Simulation summary

With DD-RSH-CAM, we obtain for SiC (Pnnm, orthorhombic) a calculated band gap of 3.52 eV. When SiC (6H, P63mc) is measured, the band gap is 3.02 eV.
With r²SCAN, we obtain for CdZnGaAlSbAsS2 (P2_1, monoclinic) a hydrogenic donor binding energy of 15.8 meV, an a_B* of a hydrogen-like donor of 41.4 Å and a total (electronic + ionic) dielectric constant ε_0 for screening of a point charge of 11.0.